DFT results

At the PBE+D3(BJ) level, a sheet of NbSnSe2Te2 [P2/m] (1 layer) shows a cleavage energy of 0.48 J/m².
At the PBE+D3(BJ) level, a sheet of BiSbSe3 [R3m] (2 layers) shows a cleavage energy of 0.41 J/m².